DFT results

| formula | space group | system | theory | remark | energy relative to the P213 structure [meV/atom] |
|---|---|---|---|---|---|
| CoSi (cobalt monosilicide) | Fm3̄m | - | r2SCAN meta-GGA | doubtful: it includes the strain energy of another functional's geometry | 771.0 |
| RuSi (ruthenium monosilicide) | P6₃/mmc | starting from the NiAs-type structure | DFT (PBE) | doubtful: it includes the strain energy of another functional's geometry | 229.0 |